* MgHg2Be2Te5 (Imm2): r²SCAN orientationally averaged effective hole mass (harmonic average) 0.264 m₀
* Na<sub>2</sub>HfF<sub>6</sub> (sodium hafnium fluoride) (Immm): r²SCAN orientationally averaged effective hole mass (harmonic average) 3.830 m₀, G<sub>H</sub> 31.92 GPa, isotropic Young's modulus in the Voigt–Reuss–Hill (VRH) scheme 81.60 GPa, Hill-averaged Poisson ratio 0.278, polycrystalline longitudinal sound velocity 4.525 km/s
* CdTiN<sub>2</sub> (cadmium titanium nitride) (Pna2<sub>1</sub>): r²SCAN orientationally averaged effective hole mass (harmonic average) 1.183 m₀
* Sc2CuAgO4 (C2/m), at 4.5 GPa: WC orientationally averaged effective hole mass (harmonic average) 1.327 m₀
* CaPb<sub>2</sub>O<sub>5</sub> (calcium lead oxide) (P-1): AM05 (remark: doubtful) orientationally averaged effective hole mass (harmonic average) 3.094 m₀
* Cs<sub>4</sub>RbAuO<sub>2</sub>Te (P4/mmm), on the lattice of Cs4RbAuO2Se: HSE (remark: doubtful) orientationally averaged effective hole mass (harmonic average) 1.709 m₀
* HfZrSeO<sub>5</sub> (Pm): optPBE-vdW (remark: doubtful) orientationally averaged effective hole mass (harmonic average) 0.653 m₀
* CoTeI (P21/m): r²SCAN+rVV10 orientationally averaged effective hole mass (harmonic average) 1.245 m₀, G<sub>H</sub> 17.71 GPa, isotropic Young's modulus in the Voigt–Reuss–Hill (VRH) scheme 44.68 GPa, Hill-averaged Poisson ratio 0.261
* KNiSbBr2Cl4 (C2): GGA-PBEsol orientationally averaged effective hole mass (harmonic average) 3.049 m₀, G<sub>H</sub> 3.38 GPa, isotropic Young's modulus in the Voigt–Reuss–Hill (VRH) scheme 9.49 GPa, max. atomic spin moment m<sub>s</sub> 1.437 μ_B, Hill-averaged Poisson ratio 0.403, polycrystalline longitudinal sound velocity 2.527 km/s
* ordered Mg<sub>0.125</sub>Zn<sub>0.875</sub>O (Cm), -0.8% biaxial strain in the (100) plane: vdW-DF-C09 orientationally averaged effective hole mass (harmonic average) 0.585 m₀
* Cs<sub>2</sub>PbCl<sub>4</sub> (cesium lead chloride) (C2/m): WC orientationally averaged effective hole mass (harmonic average) 2.105 m₀, G<sub>H</sub> 9.64 GPa, isotropic Young's modulus in the Voigt–Reuss–Hill (VRH) scheme 24.81 GPa, Hill-averaged Poisson ratio 0.286, polycrystalline longitudinal sound velocity 2.728 km/s
* LiZnFeO<sub>3</sub> (lithium zinc iron oxide) (C2): r²SCAN (remark: doubtful) orientationally averaged effective hole mass (harmonic average) 1.198 m₀
* Ga<sub>2</sub>AlPSe<sub>3</sub> (Cm), on the lattice of Ga2AlAsSe3: SCAN+rVV10 orientationally averaged effective hole mass (harmonic average) 0.888 m₀
* cubic perovskite RbCaH<sub>3</sub>: LDA orientationally averaged effective hole mass (harmonic average) 1.400 m₀
* BiIn2GaTe6 (Cm): r²SCAN+D3(BJ) (remark: doubtful) orientationally averaged effective hole mass (harmonic average) 0.554 m₀
* PF<sub>3</sub> (Ama2), +0.75% biaxial strain in the (100) plane: r²SCAN+D3(BJ) (remark: doubtful) orientationally averaged effective hole mass (harmonic average) 5.706 m₀